Simulation summary

DFT (PBEsol) gives a nanosheet of 1T-hafnium diselenide (space group P-3m1) (2 layers) an ionization potential of 5.5 eV.